Computed values

1. NbW2Mo2C5 in #156, point defect W_Nb^0, 40-atom supercell: r²SCAN electronic DOS in a window of about ±0.4 eV centered on the Fermi energy 0.284 states/eV per atom
2. ScNbB2 in Pmc21: DFT-LDA electronic DOS in a window of about ±0.4 eV centered on the Fermi energy 0.544 states/eV per atom